Simulation summary

* Ge3MnMoNbZr3 (Immm): DFT-r2SCAN shear elastic modulus 73 GPa, Young's modulus 188 GPa
* Ga2N4SnZn (Pmn2_1): r2SCAN+rVV10 density ρ 6.42 g/cm³, energy relative to competing phases 9 meV per atom, energy of cohesion 4.22 eV/atom
* Pd3Se4 (Fd-3m): DFT-r2SCAN shear elastic modulus 16 GPa, Young's modulus 46 GPa
* NPtRe2 (P-6m2), (0001) surface plane: DFT-r2SCAN work function 5.83 eV
* BeO2Zn (Ia-3d): DFT-r2SCAN volume per atom 10.8 Å³/atom
* TlLuCl6 (R-3): DFT-r2SCAN formation energy per atom -1.67 eV/atom
* Hf2N4ScSr (R-3m): DFT-PBEsol density ρ 9.04 g/cm³, energy relative to competing phases -4 meV per atom, D(EF) 0.16 per eV per atom
* Zr4Se3S5 (R3m), interstitial Ag: r2SCAN+rVV10 partial atomic volume of a single added Ag atom 10.1 Å3, Δμ_tot of the cell upon incorporation of a single Ag atom 0.00 μ_B
* YScAl (P63/mmc): DFT-r2SCAN volume per atom 24.1 Å³/atom
* Pt8Cu3Ag5 (R-3m): r2SCAN+rVV10 volume per atom 14.9 Å³/atom
* BPd4 (Pm): DFT-r2SCAN formation energy per atom -0.22 eV/atom
* mcconnellite (copper(I) chromite), (01-12) surface plane: r2SCAN+U γ_surf 1.15 J/m²
* Ca2InPb2Te6Y (C2/m): DFT-r2SCAN formation energy per atom -1.16 eV/atom
* As2BeRb2Zn (Pccm): HSE06+D3 computed energy gap 0.94 eV
* Ba2CsF13LiN3Th4 (Cmmm), (001) surface plane: band alignment in G0W0 (on r2SCAN's bands) IP (G0W0, most stable surface) 2.46 eV, electron affinity from one-shot GW -2.21 eV
* Pb2CdZnBr8 (I-4): r2SCAN+rVV10 net magnetic moment μ 0.00 μB per atom
* Rh2TiIn (I4/mmm), (213) surface: DFT-r2SCAN work function 4.02 eV
* FeGeRhRu (F-43m), (110) surface plane: DFT-r2SCAN work function 4.71 eV
* Ca6Nb16O32Rb (P2): DFT-r2SCAN density ρ 5.16 g/cm³, energy relative to competing phases 46 meV per atom, energy of cohesion 6.59 eV/atom, D(EF) 0.11 per eV per atom
* Al4Fe7Ga (P-3m1), (10-14) surface plane: DFT-r2SCAN DFT-r2SCAN adsorption energy of atomic hydrogen -0.42 eV, DFT-r2SCAN adsorption energy of atomic nitrogen -0.92 eV, difference in adsorption energies (H minus N) at the r²SCAN level 0.51 eV
* Te5Ti (Cmcm): r2SCAN+D4 formation energy per atom -0.41 eV/atom
* perovskite GaO3Y: evGW0 computed energy gap 6.67 eV
* GaSi5V3 (P3_121), (11-20) surface plane: DFT-r2SCAN γ_surf 2.23 J/m²
* orthorhombic lanthanum iron oxide (Pnma), (100) surface plane: r2SCAN+U+rVV10 γ_surf 1.45 J/m²